Calculations on an O atom (bonded to 3 In and 1 Ga; 3.32 Å from the defect) at an O vacancy holding two H (charge +2; as one H on metal and a hydroxyl; the missing O was bonded to 2 In and 2 Ga; nearest metals Ga at 2.0 Å, In at 2.3 Å, Ga at 2.3 Å, In at 3.0 Å and In at 3.3 Å) in indium gallium oxide (amorphous, 1 In per 1 Ga) with HSE06 on r²SCAN geometries (remark: such values missed their lab check; a learned potential made the glass) yield a quadrupole coupling C_Q of ¹⁷O of 4.42 MHz. With binary-encounter-Bethe (BEB) theory on Hartree-Fock orbitals with an ωB97M-V threshold, we obtain for gaseous TeMe(OSiMe3) (name: methyl(trimethylsiloxo)tellurium) (remark: not checked against measurements) a total electron-impact ionization cross section at 8 eV of 0.0509 Å², a total electron-impact ionization cross section at 10 eV of 0.753 Å², a total electron-impact ionization cross section at 12 eV of 1.59 Å², a total electron-impact ionization cross section at 15 eV of 3.44 Å², a total electron-impact ionization cross section at 20 eV of 8.17 Å² and a total electron-impact ionization cross section at 30 eV of 14.8 Å². Calculations on the gas-phase dissociation CrCp(OH)⁻ → Cr(OH)⁻ + Cp with ωB97M-V//ωB97X-D3(BJ) (remark: not checked against measurements) yield a dissociation energy at 0 K of 3.07 eV. Calculations on C on Al's site next to Hf on Al's site in α-Al2O3 [R-3c] (charge +2) with r2SCAN (remark: such values missed their lab check, which had only other elements) yield an initial-state Al 2p binding-energy shift from the perfect crystal (mean over 2 atoms 3.2 Å from the defect's centre) of 0.38 eV and an initial-state Al 2p binding-energy shift from the perfect crystal (mean over 3 atoms 3.8 Å from the defect's centre) of 0.98 eV.